formula & symmetry & method & resistivity at 300 K [μΩ cm] \\
\hline
TiGeSi & Fdd2 & GGA-PBEsol & 12.5 \\